Simulation summary

SiO2(101) (α-cristobalite, 4.9 single silanols/nm²), band of the C-O stretch of O bonded to C and Hf (mixed with the rock of CH3 bonded to C; the higher in wavenumber of 2 such; one mode per cell) at the reacting site after the step O-H* + Hf(OiPr)4 → O-Hf(OiPr)3* + iPrOH, 1.6 nm² cell / r²SCAN+rVV10 (remark: the product may have lower forms) / average length of the stretching bonds 1.420 Å / Cartesian interatomic force constant along the bond 16.9 eV/Å² / contribution of the assigned motion to the band 43 %
Al (aluminum) [Fm-3m, cubic], randomly distributed substitutional As on Al sites, 12.0 per 100 lattice sites, atoms at rest, averaged over directions / LDA + Kubo-Greenwood on PBEsol geometries / residual (zero-temperature) resistivity 18.1 μΩ cm / ratio of residual resistivity ρ0 to defect content 1.5 μΩ cm per % of sites
clean Ir(111) surface after uptake of 23.6 H atoms/nm², reaction 1/2 H2(g) → H(surface), 0.76 nm² cell / r²SCAN+rVV10 (remark: this method missed its lab check) / interval-averaged reaction energy (coverage from 15.7/nm² to the current coverage) -0.11 eV
non-crystalline In–Ga–Zn oxide with [In]:[Ga]:[Zn] = 10:1:1, Ga atom (bonded to 4 O; 2.77 Å from the defect) at an O vacancy holding one H (charge +1; as H on metal; the missing O was bonded to 2 Ga and 1 Zn; nearest metals Ga at 1.8 Å, Zn at 1.9 Å, Ga at 2.8 Å, Ga at 3.2 Å and In at 3.5 Å) / r²SCAN (remark: such values missed their lab check; a learned potential made the glass; the sign means little, as η is near 1) / ⁷¹Ga quadrupolar coupling constant C_Q 17.6 MHz / η (EFG) 0.91
a-Hf2Si2O5N2, reaction Hf-N + H2 → Hf-H + H-N of one molecule with one Hf-N bond, at one 2.22 Å bond picked as typical, with the attacked Hf bonded to 3 O and 4 N, and the leaving N to 4 Hf at angles of 94°, 112° and 113° to the bond / r²SCAN+rVV10 (remark: a learned potential made the glass; other bonds change too; the attacked bond doesn't fully break; includes a lasting rearrangement of the glass) / ΔZPE‡ relative to the separated gas molecule and glass host 0.18 eV / reaction-energy zero-point correction ΔZPE (free gas and pristine glass as reference) 0.20 eV
amorphous HfO2 with 6.7 F per nm², ligand transfer F* + SiCl3(CH3) → Cl* + SiFCl2(CH3), which hands Cl to a top Hf atom (originally bonded to 5 F and 1 O), 1.19 nm² cell / r²SCAN+rVV10 (remark: one patch of a glass that a learned potential made; the surface is metastable, as it has a lower form) / ΔE_ZPE for the barrier measured from the adsorbed state 0.00 eV / ΔZPE‡ (separated reactants → TS) 0.02 eV / ΔZPE of adsorption before reaction 0.02 eV / zero-point correction to ΔEr, non-interacting reactants to non-interacting products 0.01 eV
zinc-blende indium phosphide, O–O defect pair (O_{P}–O_{P}), charge +1, spin 1/2, about Cs symmetry, nucleus: O with 4 In at 2.27 to 2.43 Å, part of the defect, 2.43 Å from the atom with the most spin / r²SCAN on HSE06 geometries (remark: this charge is never the stable one; in a test radical the isotropic part was over 25% off the all-electron value) / Fermi contact hyperfine coupling a_iso of ¹⁷O -102 MHz / electron–nuclear dipolar coupling constant T for ¹⁷O (A∥ = A_iso + 2T) -9.06 MHz
the reaction CoCp(CO)2* → Co(cyclo[CCHCHCHCH])(CO)2* + H* on Co/Si-terminated CoSi2(110) / r²SCAN+rVV10//rev-vdW-DF2 (remark: this method puts whole depositions too far uphill) / ΔE of reaction with adsorbates at infinite separation -0.61 eV
unbroken Ge-O bond near the Al2O3-on-Ge(001) interface, 0.1 Å into the amorphous Al2O3 from interface 1, the upper (001) face of Ge against Al2O3, total charge 0, reaction: Ge-O + H2 → Ge-H + H-O / r²SCAN (remark: one path at one site in one model; only H's modes are counted; not checked against measurements) / ΔZPE of the forward barrier for H 0.006 eV / ZPE(TS) − ZPE(initial state), D isotope 0.004 eV / zero-point energy correction to the reverse barrier for hydrogen -0.095 eV / zero-point contribution to the barrier of the back reaction with deuterium -0.067 eV / zero-point energy of the products minus that of the reactants, with hydrogen 0.101 eV / ZPE(final state) − ZPE(initial state), D isotope 0.071 eV
reaction Ru(cymene)(chd)* → Ru(chd)* + cymene* on Ru(0001) precovered with 5.7 NH per nm², 1.59 nm² cell, chd: 1,3-cyclohexadiene, cymene: p-cymene / harmonic transition-state theory on r²SCAN+rVV10//rev-vdW-DF2 (remark: the same calculation in rev-vdW-DF2 missed its lab check on clean surfaces' barriers; the path may rise further; any barrier to entering the layer is left out; only an estimate, as no saddle converged; may be too fast, as any rise to the separated fragments isn't counted) / log10 of the reactive sticking probability at 300 °C, assuming no blocking by the layer -3.4
gas-phase formation of CH3Si(CH3)2PH2 and CH4 from Si(CH3)4 and PH3 by protonolysis / transition-state theory with Eckart tunneling on PBE0-D3(BJ)//ωB97X-D3(BJ) (remark: the same calculation in ωB97M-V missed its lab check on rates) / log10 of the high-pressure-limit rate constant (cm³ molecule⁻¹ s⁻¹) at 100 °C -50.1 / log10 of the high-pressure-limit rate constant (cm³ molecule⁻¹ s⁻¹) at 200 °C -42.3 / log10 of the high-pressure-limit rate constant (cm³ molecule⁻¹ s⁻¹) at 300 °C -37.2 / log10 of the high-pressure-limit rate constant (cm³ molecule⁻¹ s⁻¹) at 400 °C -33.5
3-atom niobium nucleus on the clean GaN(10-10) surface, lowest form found, unreacted with the surface / rev-vdW-DF2 (remark: the same calculation in r2SCAN+rVV10 missed its lab check; the intact adatom is only metastable; the flat form isn't level) / binding energy per atom relative to isolated adatoms (positive = bound) 0.24 eV
monoclinic zirconia, C–N defect pair (C_{O}–N_{O}), charge 0, spin 1/2, on the O site with 4 Zr at a mean 2.21 Å and the O site with 3 Zr at a mean 2.09 Å, about C1 symmetry, nucleus: N with 1 C at 1.41 Å and 3 Zr at 2.11 to 2.56 Å, part of the defect and with the most spin / DD-PBE0 on HSE06 geometries (remark: this charge is never the stable one) / ¹⁴N Fermi contact hyperfine constant 13.5 MHz / ¹⁴N dipolar HFCC A_dip (A∥ = A_iso + 2A_dip) 17.7 MHz / quadrupolar coupling constant CQ for nitrogen-14 -2.60 MHz / N↑ − N↓ in the atom's Voronoi cell 0.355 electrons
HfZrO4 (HZO) [Pc, monoclinic], substitutional Co on the Hf site (Co_{Hf}), polar orthorhombic phase, Hf and Zr in alternate (001) planes, charge 0, spin 5/2, about C1 symmetry, nucleus: Zr with 7 O at 2.05 to 2.29 Å, 3.65 Å from the atom with the most spin / HSE06 (remark: hardly checked against measurements for such a metal; a lower, rearranged state exists; the isotropic part is numerically unsure by about 3 MHz; the isotropic part lacks core polarization) / smallest-magnitude principal value of the ⁹¹Zr hyperfine tensor -1.67 MHz / zirconium-91 principal hyperfine coupling (intermediate in magnitude) -1.97 MHz / ⁹¹Zr principal hyperfine coupling constant of largest magnitude -3.13 MHz
gas-phase reaction In(OAc)3 → In(OAc)2 + OAc / a collision-limit estimate on ωB97M-V//PBE0-D3(BJ) (remark: not checked against measurements) / upper bound on log10(k∞/s⁻¹) at 200 °C -25.1 / upper bound on log10(k∞/s⁻¹) at 300 °C -17.1 / upper bound on log10(k∞/s⁻¹) at 400 °C -11.5
ZnTe [F-43m], interstitial H, charge -1, C2v symmetry, local vibrational mode: the highest of 4, an asymmetric Zn-H-Zn stretch / r²SCAN / H→D isotope shift of the defect's harmonic vibrational frequency -400.0 cm⁻¹ / harmonic isotopic frequency ratio ω_H/ωD (D substituted for the H atom of the defect) 1.410
rutile SnO2 [P42/mnm], Au on Sn's site, charge 0, spin 1/2, about C2h symmetry, nucleus: Au with 6 O at 2.01 to 2.20 Å, part of the defect and with the most spin / HSE06 (remark: transition-metal guests' couplings missed their lab check; the orbital term is left out, and may be large) / smallest-magnitude principal value of the ¹⁹⁷Au hyperfine tensor -52.1 MHz / principal component of the ¹⁹⁷Au HFC tensor with the middle absolute value -108 MHz / largest-magnitude ¹⁹⁷Au hyperfine A-tensor eigenvalue -111 MHz / core-polarization contribution to the isotropic ¹⁹⁷Au hyperfine coupling -77.8 MHz
amorphous oxide of In and Zn in the atomic ratio 2:1, Zn atom (bonded to 4 O at 1.89 to 2.16 Å), defect-free, quenched sample 6 / r²SCAN with semicore states (remark: such values missed their lab check; a learned potential made the glass) / ⁶⁷Zn quadrupolar coupling constant C_Q 23.6 MHz
GaAs (gallium arsenide) [F-43m, cubic], Ga-site C at the As core of the vacancy-type Frank partial dislocation, Burgers vector 1/3⟨111⟩, line along ⟨110⟩, fault plane (111), lowest core structure found, one defect per 16.0 Å of line / r²SCAN (remark: this method missed its lab check in Si; the clean core has a lower form, which was corrected for) / dislocation binding energy with the Fermi level at the middle of the band gap, positive if attractive, defect charge +1 in the bulk and 0 at the dislocation core 1.26 eV / binding energy to the dislocation in charge state +1 (positive = attractive) 1.03 eV / binding energy to the dislocation in charge state 0 (positive = attractive) 1.63 eV / binding energy to the dislocation in charge state -1 (positive = attractive) 1.85 eV
gas-phase dissociative ionization e⁻ + TiCl3(dmae) → TiCl3⁺ + dmae + 2 e⁻, dmae: 2-dimethylaminoethoxo / r²SCAN-D4//ωB97X-D3(BJ) (remark: not checked against measurements) / 0 K thermochemical threshold energy 13.00 eV
cubic zinc-blende Zn0.67Mg0.33O with La substituted on 8.33% of the cation sites and 4.17% of the cation sites left vacant for charge compensation, stress-free, one quasi-random Zn26Mg16La4O48 cell / r²SCAN+rVV10 / CN_eff(Mg) 4.0 / d_mean(Mg), bond length 1.961 Å / CN_eff(Zn) 4.0 / d_mean(Zn), bond length 1.974 Å / CN_eff(La) 4.6 / d_mean(La), bond length 2.366 Å
aqueous-phase peracetic acid oxidation of the Ge-Si bond in a Ge(OH)3-SiH3 cluster representing SiGe, 3 further explicit waters, etchant at 1 mol/L, multistep oxidation / ωB97M-V/C-PCM//B3LYP-D4 (remark: this method missed its lab check; ωB97M-V's barriers for Ge and SiGe are far above those from measured etch rates) / log10(k_Eyring/s⁻¹) per bond at 25 °C with 1 mol/L etchant 0.0
lone P ad-atom directly on NiAl(110), with no layer in between / r²SCAN+rVV10 / d(ad–Ni), shortest, most stable site 2.21 Å / vertical adatom height in the most favourable adsorption site, referenced to the clean surface's outermost atom 1.36 Å / net Bader charge at the lowest-energy adsorption site -1.14 e / adatom spin moment magnitude (Hirshfeld) at the preferred adsorption site 0.00 μB
B-precovered Mo(321) (16.2 B per nm²) with adsorbed MoO2Cl2, 1.11 nm² cell / RPBE//rev-vdW-DF2 (remark: the same calculation in rev-vdW-DF2 missed its lab check on clean surfaces; it may split as it lands; the search may have missed a lower arrangement of the layer) / Ead (negative = bound) -1.89 eV